1. TiVO3 (R3c): r²SCAN+rVV10 (remark: not the ground state) largest on-site spin moment 2.020 Bohr magnetons, ΔE_mix vs. R-3c V2O3 and R-3c Ti2O3 -55.01 meV atom⁻¹
2. La2Mn2O3Te2 (I4/mmm), on the lattice of La2Mn2O3Se2: r2SCAN largest on-site spin moment 4.013 Bohr magnetons
3. rhombohedral NaGdSe2 (No. 166): PBEsol0 largest on-site spin moment 7.029 Bohr magnetons
4. trigonal WHfVO6 (No. 149): rMS-RPBEl (remark: not the ground state) largest on-site spin moment 2.275 Bohr magnetons